The neutral V_Co defect in iron cobalt arsenide FeCoAs₄ (P2/m, No. 10) (cell size N_atoms = 24) was studied in PBEsol+DMFT, where its maximum PM-phase persistent d-shell moment equals 0.509 μ_B and its largest equal-time local magnetic moment of any d shell equals 1.687 μ_B. Within GGA-PBEsol, the (110) surface of NbRh2Al (P4/mmm) (8.1 Å film) is found to have a γ_surf of 2.58 J/m^2. Within HSE, the (010) face of magnesium titanium nitride MgTi₅N₆ (C2/m, No. 12) (slab thickness = 8.9 Å) is found to have a N(E) within ~0.2 eV of E_F of 0.271 states/eV per atom. The (001) face of barium gallium selenide Ba₂GaSe (Cmcm, No. 63) (slab thickness = 9.0 Å) was studied in r²SCAN, where its E_vac − E_F equals 2.10 eV. The (111) face of titanium tin oxide Ti₆Sn₂O (Fm3̄m, No. 225) (slab thickness = 19.1 Å) was studied in LDA (remark: doubtful: it includes the strain energy of another functional's geometry), where its γ_surf equals 1.94 J/m^2. Within HSE12s, the Si_O defect in cubic SnO₂ (Pa3̄, No. 205) (12.5% Si doping) is found to have a theoretical largest energy gap near the Fermi level of 1.430 eV and a theoretical electronic gap between occupied and empty levels of 0.787 eV. In experiments on undoped SnO2 (P42/mnm), the band gap is 3.5 eV (approximate). Within B3PW91, the Na_Si defect in Ba₃SiO₅ (I4/mcm, No. 140) (substitution level 1/4) (remark: doubtful: the moment doesn't fit the electron count, so bands are partly filled on this k-mesh) is found to have a theoretical largest energy gap near the Fermi level of 3.394 eV, a theoretical electronic gap between occupied and empty levels of 0.000 eV, a net spin magnetization integrated over the cell of 2.5 μ_B and a largest atomic spin magnetic moment of 0.468 μ_B. LaYBi intermetallic (P4/nmm, No. 129) was studied in r²SCAN, where its N(E) within ~0.2 eV of E_F equals 0.840 states/eV per atom. The Al_Hg defect (site 2 of 2) in magnesium cadmium mercury sulfide MgCdHgS₃ (P3m1, No. 156) (substitution level 1/6) was studied in GGA-PBEsol (remark: doubtful: the moment doesn't fit the electron count, so bands are partly filled on this k-mesh), where its net spin magnetization integrated over the cell equals 0.555 μ_B and its largest atomic spin magnetic moment equals 0.049 μ_B. Within HSE, the neutral V_Sb defect (site 2 of 3) in Al₄AsSb₃ (P3m1, No. 156) (cell size N_atoms = 72) (remark: doubtful) is found to have a theoretical largest energy gap near the Fermi level of 0.536 eV and a net spin magnetization integrated over the cell of 1 μ_B. CsK₂AsO₄ (I4̄2m, No. 121) was studied in SevenNet-l3i5 (machine-learned potential), where its Hill-averaged shear modulus G_H equals 10.30 GPa, its Young's modulus (Voigt–Reuss–Hill average) equals 27.79 GPa, its elastic modulus C11 equals 62.91 GPa, its elastic modulus C12 equals 16.11 GPa, its elastic modulus C13 equals 25.93 GPa and its elastic modulus C33 equals 29.73 GPa. Within HSE, the (101̄0) face of chromium palladium phosphide CrPdP (P6̄2m, No. 189) (slab thickness = 5.5 Å) is found to have a N(E) within ~0.2 eV of E_F of 0.268 states/eV per atom, a near-E_F spin polarization of 40.71 % and a largest atomic spin magnetic moment of 3.635 μ_B.